Simulation summary

crystal	system	theory	TS bond length of the new Se-Ga bond [Å]	TS bond length of the new H-P bond [Å]	TS bond length of the scissile Se-H bond [Å]	transition-state ν_imag (lower bound) [cm⁻¹]
clean (110)-oriented GaP surface	reaction H2Se(g) → SeH* + H* (dissociative adsorption; SeH goes to the Ga atom and H to the P atom) at two bonded surface atoms (bare Ga and bare P), 1.25 nm² cell	r2SCAN+rVV10	2.52	1.69	1.86	777